Calculated properties

Within r2SCAN, a palladium interstitial defect in monoclinic ordered Sc0.125Al0.875N (space group #8) (alloy with ordered site occupancies) is found to have a distance from the Pd atom to its nearest neighbour, N (charge -2) of 2.14 Å.